Computed values

crystal & system & functional & remark & result \\
\hline
a-HfO2 with a surface OH coverage of 6.7 per nm² & inhibitor layer of (dimethylamino)dimethyl(octyl)silane (bound by SiMe2(nOct)(NMe2) + H* → SiC10H23* + C2H7N), 1.19 nm² cell & rev-vdW-DF2//r2SCAN+rVV10 & r2SCAN+rVV10 missed its lab check on layers' densities and losses; one patch of a glass that a learned potential made; sensitive to the site; this layer may not form & coverage-dependent reaction energy per added molecule (0 to 0.8 molecules per nm²) -1.55 eV \\
Ru(0001) (clean surface) & dicobalt hexacarbonyl tert-butylacetylene adsorbed on a full inhibitor layer of butanethiol (bound by BuSH → C4H9S* + ½ H2; 5.7 per nm²), less one molecule per cell,, 1.57 nm² cell, gas at 10 Pa & transition-state theory on rev-vdW-DF2//r2SCAN+rVV10 & not checked against measurements; with estimated vibrations & log10 of the equilibrium fractional coverage by the intact molecule at 250 °C, ignoring reactions -9.5 \\